Calculated properties

* ScAlN2 [C2/m], (100) surface, 19.7 Å film: PBE ionisation energy 4.1 eV
* trigonal InAlN2 [P3m1, #156], neutral N self-interstitial (N_i), 36-atom cell, from the pure elements: PET-OMat-S (machine-learned potential) ΔEf 2.9 eV
* tetragonal In5P2As2Sb(100) surface [I-4m2, #119], 6.4 Å film: PET-MAD-S 1.6 (machine-learned potential) surface energy 0.6 J/m2
* rhombohedral CdHgSTe [R3m, #160], Bi at the Te position (BiTe), 1 in 7: HSE06 calculated gap between the highest occupied and lowest unoccupied levels 0.000 eV, highest spin moment of any atom 0.212 μB
* PdNi5 [C2/m]: MEAM (force field) lowest optical-branch frequency at the BZ center (negative for an imaginary mode) 131.4 cm⁻¹
* chalcopyrite copper aluminum sulfide(110) surface, 9.4 Å film: PBE CBM depth below vacuum 4.0 eV
* tetragonal MoRu2Co [P4/mmm, #123], neutral Co vacancy (VCo), 32-atom cell: PBE mean outward NN displacement Δr around the defect -0.008 angstrom, maximum displacement of a host atom from its unrelaxed position 0.029 angstrom
* hexagonal W2S3Se [P-6m2, #187], Ta at the W position (TaW) (site 3 of 3), 25% Ta: PBE+D3(BJ) lattice parameter a 3.221 angstrom, c lattice constant 24.38 angstrom, doped-site bond distance d_avg, averaged over the 6 nearest neighbours 2.451 angstrom, per-atom volume change ΔV/V0 1.605 %
* rhombohedral ReAg2Cl6 [R-3, #148], nanosheet, 2 layers: HSE06@PBE CBM depth below vacuum 4.8 eV
* monoclinic GeSiN2O(010) surface [Cm, #8], 7.5 Å film: r2SCAN (remark: doubtful: it includes the strain energy of another functional's geometry) surface energy 2.1 J/m2
* NbIrGe [Pnma]: PBE density of states within about 0.4 eV of the Fermi energy 0.488 states/eV per atom
* trigonal Ge2Bi2Se5 [P-3m1, #164]: PBE0@PBE (remark: doubtful: the k-mesh, or the interpolation on it, may be too coarse) calculated smallest direct gap 1.348 eV